Calculated properties

formula & space group & system & functional & remark & result \\
\hline
C54 TiSi2 & Fddd & Hf substituting for Ti, 1 in 12 & PBE & - & density of electronic states g(E) within roughly 0.4 eV on either side of the Fermi level 0.366 states/eV per atom \\
cubic LuH2 & - & C(i)[0], 24-site supercell & PBEsol & - & density of electronic states g(E) within roughly 0.4 eV on either side of the Fermi level 0.125 states/eV per atom \\
cubic NbN & - & - & RPBE & - & density of electronic states g(E) within roughly 0.4 eV on either side of the Fermi level 0.504 states/eV per atom \\
CoPtNi & P3m1, #156 & Ir(Pt), substitution level 1/9 & PBE & - & density of electronic states g(E) within roughly 0.4 eV on either side of the Fermi level 1.202 states/eV per atom; electron spin polarization in an energy window around EF -64.13 %; total magnetization of the cell 24.96 μB; highest spin magnetic moment among all atomic sites 1.902 μB \\
YB6 & Pm-3m, #221 & La(Y), substitution level 1/4 & rSCAN & - & density of electronic states g(E) within roughly 0.4 eV on either side of the Fermi level 0.115 states/eV per atom \\
RbWN2F & P4/mmm, #123 & - & PBEsol & - & density of electronic states g(E) within roughly 0.4 eV on either side of the Fermi level 0.330 states/eV per atom; isotropic shear modulus μ (Hill approximation) 107.2 GPa; aggregate Young's modulus Y (VRH) 264.4 GPa; elastic stiffness coefficient c11 495.0 GPa; elastic stiffness coefficient c12 85.27 GPa; elastic stiffness coefficient c13 57.26 GPa \\
AlCu & C2/m & neutral Al-on-Cu antisite, 36-atom cell & PBE & doubtful & density of electronic states g(E) within roughly 0.4 eV on either side of the Fermi level 0.339 states/eV per atom \\
AuAg2 & P-3m1, #164 & In(Ag), doped with 5.56% indium & PBE & doubtful: the k-mesh, or the interpolation on it, may be too coarse & density of electronic states g(E) within roughly 0.4 eV on either side of the Fermi level 0.247 states/eV per atom \\
AgCuCd & Imma, #74 & - & optB88-vdW & - & density of electronic states g(E) within roughly 0.4 eV on either side of the Fermi level 0.333 states/eV per atom \\
VNbCN & P3m1, #156 & Pb(Nb), doped with 25% lead & PBE & - & density of electronic states g(E) within roughly 0.4 eV on either side of the Fermi level 0.512 states/eV per atom \\
HfMoSi & Pnma, #62 & - & PBEsol & - & density of electronic states g(E) within roughly 0.4 eV on either side of the Fermi level 0.434 states/eV per atom \\
double perovskite Ba2FeMoO6 & Fm-3m & V substituting for Mo, 1 in 4 & PBE & - & density of electronic states g(E) within roughly 0.4 eV on either side of the Fermi level 0.185 states/eV per atom; electron spin polarization in an energy window around EF -96.59 %; total magnetization of the cell 17 μB; highest spin magnetic moment among all atomic sites 3.629 μB \\
FeNiC2O6 & R-3, #148 & - & r²SCAN & - & density of electronic states g(E) within roughly 0.4 eV on either side of the Fermi level 0.272 states/eV per atom; electron spin polarization in an energy window around EF -100 %; highest spin magnetic moment among all atomic sites 3.519 μB \\
diamond cubic Sn & - & - & LDA & - & density of electronic states g(E) within roughly 0.4 eV on either side of the Fermi level 0.061 states/eV per atom \\
AuCu2Bi3 & P-3m1 & - & PW91+SOC & - & density of electronic states g(E) within roughly 0.4 eV on either side of the Fermi level 0.441 states/eV per atom \\
TaNbC2 & P3m1 & - & MS2 & - & density of electronic states g(E) within roughly 0.4 eV on either side of the Fermi level 0.732 states/eV per atom \\
Ta2VSi3C6 & P3m1, #156 & - & AM05 & - & density of electronic states g(E) within roughly 0.4 eV on either side of the Fermi level 0.393 states/eV per atom \\
MgTi2O4 & Cmcm & - & revPBE & - & density of electronic states g(E) within roughly 0.4 eV on either side of the Fermi level 0.435 states/eV per atom \\
TaSSe & P3m1, #156 & As(Se) (site 4 of 4), doped with 25% arsenic & r2SCAN+rVV10 & - & density of electronic states g(E) within roughly 0.4 eV on either side of the Fermi level 0.704 states/eV per atom \\
HfTiV2O8 & - & 2D form & LDA & doubtful & density of electronic states g(E) within roughly 0.4 eV on either side of the Fermi level 0.507 states/eV per atom; electron spin polarization in an energy window around EF 92.49 % \\
MoAl5 & R-3c, #167 & - & r2SCAN+rVV10 & - & density of electronic states g(E) within roughly 0.4 eV on either side of the Fermi level 0.228 states/eV per atom \\
TiV3Al2C2 & P3m1 & Ge substituting for Al (next to 6 Al and 6 V), 1 in 8 & AM05 & - & density of electronic states g(E) within roughly 0.4 eV on either side of the Fermi level 0.532 states/eV per atom \\
Sn3Ge5Si4C4 & Cm, #8 & - & LDA & - & density of electronic states g(E) within roughly 0.4 eV on either side of the Fermi level 0.292 states/eV per atom \\
Ti2CN & R-3m, #166 & - & optB88-vdW & - & density of electronic states g(E) within roughly 0.4 eV on either side of the Fermi level 0.330 states/eV per atom \\